Simulation summary

According to HISS, a Fe substitutional on B in zincblende AsB (total magnetization (μB): 5 for q = 0, 4 for q = -1) (remark: the spin is unsure; such values missed their lab check) has a vertical emission energy if radiative (electron capture at charge 0) of 1.59 eV, a vertical photoionization energy (electron release from charge -1) of 1.66 eV, a vertical emission energy if radiative (hole capture at charge -1) of 0.49 eV and a vertical photoionization energy (hole release from charge 0) of 0.56 eV. At the PBE0-D3(BJ)//ωB97X-D3(BJ) level, the homogeneous gas-phase protolytic reaction between NiClF and HF producing NiF₂ and HCl (remark: the same calculation in ωB97M-V missed its lab check on transition metals' reaction enthalpies) shows a reaction enthalpy at 298 K of 51.6 kJ/mol. According to DFT-HSE06, a complex of a Ge substitutional on Al and a F substitutional on O in α-Al₂O₃ (R3̄c, No. 167) (charge -1, spin 1/2, about C1 symmetry, nucleus: F with 3 Al at 1.80 to 2.02 Å, part of the defect, 2.24 Å from the atom with the most spin) (remark: this charge is never the stable one) has a net spin on the atom (in its Voronoi cell) of 0.018 electrons, a net s spin on the atom (in its PAW sphere) of -0.001 electrons and a net p spin on the atom (in its PAW sphere) of 0.003 electrons. According to RPBE//rev-vdW-DF2, *CH₃C(CH₃)NH → *CH₃C(CH₃)N + *H on NiAl(100) (Al-terminated) (remark: not checked against measurements) has a reaction energy (each species adsorbed separately) of -0.37 eV. At the harmonic transition-state theory on rev-vdW-DF2 level, the reaction C2H6* → 2 CH3* on Al-terminated Ni2Al3(10-11) (remark: this method missed its lab check on barriers) shows a log10 of the forward rate constant in s⁻¹ (200 °C) of -9.9, a log10 of the forward rate constant in s⁻¹ (300 °C) of -5.9, a log10 of the forward rate constant in s⁻¹ (400 °C) of -3.1, a log10 of the backward rate constant in s⁻¹ (300 °C, per site at unit coverages) of -13.5 and a log10 of the reaction probability per collision from the gas (300 °C) of -17.7. At the DFT-r2SCAN level, interstitial H in amorphous In-Sn-Zn oxide (In:Sn:Zn = 1:1:1) (mean over O sites bonded to 2 Sn + 1 Zn) (remark: a learned potential made the glass; not checked against measurements) shows an energy relative to the average O site (charge +1) of -0.10 eV. According to r2SCAN+rVV10, the etch step (*Si)SiF3 + Cl(g) → *Si• + SiClF3(g) (Cl• breaking the last Si-Si back bond; once the site has reacted with 2 F2) on F-terminated Si(111) with one F per top-layer Si atom (cell area 1.15 nm²) (remark: not checked against measurements; an adsorbed atom starts beneath the surface; without the halogen atom's spin-orbit coupling) has an adsorption energy before reaction (negative if bound) of -0.12 eV and a reaction energy (from the separated reactants to the separated products) of -2.79 eV. At the HSE06 on r2SCAN geometries level, a Ga atom (bonded to 5 O; 3.52 Å from the defect) at an O vacancy (charge 0; the missing O was bonded to 2 In and 2 Ga; nearest metals Ga at 1.6 Å, In at 2.1 Å, Ga at 2.2 Å, In at 2.4 Å and Ga at 3.4 Å) in a-In-Ga-O (cation ratio In:Ga = 2:1) (remark: such values missed their lab check; a learned potential made the glass; the structure isn't a minimum in HSE06) shows a quadrupole coupling C_Q of ⁷¹Ga of -15.8 MHz. At the r2SCAN+rVV10 level, the reaction Si-N + HBr → Si-Br + H-N of one molecule with one Si-N bond in amorphous SiBCN containing 8 atomic percent hydrogen (modeled as Si₂₈B₂₄N₅₄C₈H₁₀) (one representative 1.67 Å bond, attacked Si coordinated by 3 N and 1 C, leaving N by 3 Si at 124° and 140° to that bond) (remark: this method missed its lab check on reaction energies; the glass is a bond-switching model; other bonds change too; this glass's gap and easiest reactions may be those of defects; the attacked bond doesn't fully break) shows a reaction energy (from the free gas and the empty glass, negative if favourable) of 4.99 eV. According to DFT-PBEsol, the band of the O-H stretch of hydrogen-bonded OH bonded to Si (the 2nd highest in wavenumber of 3 such; one mode per cell) at the reacting site after the step O-H* + SiMe3(NEt2) → O-SiMe2(NEt2)* + CH4 on OH-terminated amorphous SiO₂ (4.1 OH nm⁻²) (simulation cell of 1.5 nm²) (remark: one small patch, and a learned potential made the glass; the product may have lower forms) has a mean length of the stretching bonds of 1.008 Å. According to r2SCAN with semicore states, an In atom (bonded to 6 O at 2.09 to 2.31 Å) in a-In-Zn-O (cation ratio In:Zn = 1:1) (undefected host, quenched structure no. 7) (remark: such values missed their lab check, which had only other elements; a learned potential made the glass) has a quadrupole coupling C_Q of ¹¹⁵In of 145 MHz. According to HSE06-D3//r2SCAN+rVV10, H2O2 adsorbed on bare GaAs(110) (coverage 0.74 per nm², intact) (remark: the same calculation in r2SCAN+rVV10 missed its lab check; at best metastable, as a reacted form is lower in r2SCAN+rVV10) has an adsorption energy (negative if bound) of -0.86 eV. At the TASK on r2SCAN geometries level, P-4m2 GaAlAs₂ with 6.8×10²⁰ S atoms/cm³ occupying 3.12% of the As positions (neutral dopants arranged periodically in an ordered alloy, fixed undoped r2SCAN cell, without spin-orbit interaction) (remark: the same calculation in HSE06 missed its lab check) shows an optical effective mass along c (undoped host with as many electrons in rigid bands) of 0.379 m_e and an optical effective mass perpendicular to c (undoped host with as many electrons in rigid bands) of 0.320 m_e. According to HSE06 on r2SCAN geometries, an O atom (bonded to 1 Ga and 2 Zn; 3.57 Å from the defect) at an O vacancy (charge +2; the missing O was bonded to 1 Ga and 2 Zn; nearest metals Ga at 1.9 Å, Zn at 2.6 Å, Zn at 3.0 Å, Ga at 3.0 Å and Zn at 3.6 Å) in a-Ga-Zn-O (cation ratio Ga:Zn = 1:2) (remark: such values missed their lab check; a learned potential made the glass) has a quadrupole coupling C_Q of ¹⁷O of 3.39 MHz. At the DFT-HSE06 level, C_i near the SiO₂/4H-SiC(11̄00) interface (d = 1.1 Å into a-SiO₂ (interface 1), coordination 1 C + 1 O for charge +2 and 1 O for charge -2) (remark: one site in one model; its rebonding leaves an atom further out short of a bond; this method missed its lab check) shows an isotropic C-13 hyperfine coupling of the atom with the most spin (charge state +1) of 107.7 MHz. At the RPBE//rev-vdW-DF2 level, H₂O₂* dissociation to OOH* + H* on Cl/Rh(111) with 6.0 Cl atoms/nm² (A = 1.01 nm²) (remark: any barrier to entering the layer is left out) shows an energy of the transition state relative to the gas-phase reactant of 0.83 eV. At the r2SCAN+rVV10 level, the etch step (*N)Si(OH)3 + H2O(g) + H2O(g) → *NH + H2O(g) + Si(OH)4(g) (H2O breaking the last Si-N back bond, with a second H2O as the proton's relay; once the site has reacted with 2 H2O) on a-Si₃N₄ surface model with 4.3 NH₂ sites and 4.3 NH sites per nm² (four-coordinate Si site, Si-O = 1.62/1.64/1.64 Å and Si-N = 1.75 Å in the initial state, 1.75 Å bond dissociates, 1.16 nm² periodic cell) (remark: its edge-sharing tetrahedra may be unusually reactive; one patch of a glass that a learned potential made; one site of one small amorphous model; the surface is metastable, as it has a lower form) shows a length of the new N-H bond in the product of 1.02 Å. At the ωB97M-V/C-PCM//B3LYP-D4 level, breaking of the Al–O bond in the Al₂O₃ model compound Al(OH)₂(H₂O)-OAl(OH)₂(H₂O) by ethanoic acid under aqueous conditions (with 3 extra explicit water molecules and 1 M etchant, route where the new group first attaches to the metal) (remark: this method missed its lab check; includes the metal's uptake of water; the metal may hold too few waters; forms with a further bridge, which can be much lower, were left out) shows a Gibbs energy of the reactant complex relative to the separated reactants (25 °C) of -35.9 kJ/mol, a Gibbs energy of the first transition state relative to the separated reactants (Al-O forms, 25 °C) of -10.7 kJ/mol, a Gibbs energy of the intermediate relative to the separated reactants (with the bond whole and a new group other than water on the metal, 25 °C) of -55.4 kJ/mol, a Gibbs energy of the second transition state relative to the separated reactants (Al-O breaks, 25 °C) of 2.5 kJ/mol and a Gibbs energy of the product complex relative to the separated reactants (25 °C) of -36.2 kJ/mol. At the binary-encounter-Bethe (BEB) theory on G0W0 levels//ωB97X-D3(BJ) level, gaseous W(O)Me (name: methyloxotungsten) (remark: not checked against measurements) shows an electron-impact ionization rate coefficient (Maxwellian electrons, kT = 2 eV) of 5.4e-16 m³/s, an electron-impact ionization rate coefficient (Maxwellian electrons, kT = 3 eV) of 3.5e-15 m³/s, an electron-impact ionization rate coefficient (Maxwellian electrons, kT = 5 eV) of 1.9e-14 m³/s and an electron-impact ionization rate coefficient (Maxwellian electrons, kT = 10 eV) of 8.4e-14 m³/s. At the r2SCAN+rVV10//rev-vdW-DF2 level, PH* → H* + P* on Si-terminated Mo₅Si₃(110) (remark: the same calculation in rev-vdW-DF2 missed its lab check; the barrier may be too low, as DFT didn't follow the whole path) shows an activation barrier from the adsorbed reactant of 0.20 eV. At the B2GP-PLYP-D3(BJ)//ωB97X-D3(BJ) level, gaseous CuCl(PH3) (name: chloro(phosphine)copper) (remark: not checked against measurements; this method's vertical and adiabatic electronic energies are in an impossible order, so at least one is poor) shows a vertical ionization energy of 9.36 eV. At the LAK on r2SCAN geometries level, an In atom (bonded to 5 O; 3.47 Å from the defect) at interstitial H (charge +1; as a hydroxyl; nearest metals Zn at 2.3 Å, Ga at 2.5 Å, Ga at 2.6 Å, Zn at 2.7 Å and Ga at 3.1 Å) in a-In–Ga–Zn–O with cation ratio In:Ga:Zn = 1:3:6 (remark: such values missed their lab check, which had only other elements; a learned potential made the glass) shows a quadrupole coupling C_Q of ¹¹⁵In of 248 MHz. According to DFT-HSE06, the Ar interstitial in Al₇N₈Sc (Cm, No. 8) (ordered phase of the alloy) (remark: the carriers may be the host's own; a lower state may be missing; the guest may have taken a host atom's site; the host's gap may be too narrow; not converged with the cell's size; this method missed its lab check) has a transition level above valence band (+2/0) of 1.81 eV and a transition level below conduction band (+2/0) of 3.53 eV. According to r2SCAN + harmonic transition-state theory, Bᵢ migration in NZr (Fm3̄m, No. 225) (B replacing N at rest, the N atom kicked out, gas reference B₂H₆ and H₂ at 1 bar each, dilute, no compounds formed) (remark: not checked against measurements) has a log10 of the permeability in atoms/(m s) (100 °C) of -54.9, a log10 of the permeability in atoms/(m s) (400 °C) of -18.0 and a log10 of the permeability in atoms/(m s) (800 °C) of -0.8.